First-principles data

Compound & Case & Theory & Remark & Result \\
\hline
Si(100)-(2×1), with one H on each dimer atom & etch step (*Si)2SiF2 + HF(g) → (*Si)SiF3 + *SiH (HF breaking the Si-Si back bond; once the site has reacted with 1 HF), 1.18 nm² cell & RPBE//r2SCAN+rVV10 & not checked against measurements & adsorption energy before reaction (negative if bound) 0.02 eV; reaction energy (from the separated reactants to the product) -0.74 eV \\
silanol-terminated SiO₂(101) in the α-cristobalite structure, α_OH = 4.9 OH/nm² (single silanols only) & reaction O-H* + SiMe3(NC4H8) → O-SiMe3* + pyrrolidine (first ligand exchange), 1.63 nm² surface cell & RPBE//r2SCAN+rVV10 & not checked against measurements & adsorption energy before reaction (negative if bound) 0.07 eV; reaction energy (from the separated reactants to the separated products) -0.65 eV; reaction energy (from the separated reactants to the separated products, at the best site found) -0.61 eV \\